{"compound": "ordered Cs₀.₅Rb₀.₅LiTe", "space_group": "P4mm", "method": "SG4", "average electron effective mass [mₑ]": 0.24}
{"compound": "Cs₄BiAsSb₄", "space_group": "Fmm2", "method": "HSE", "average electron effective mass [mₑ]": 1.44}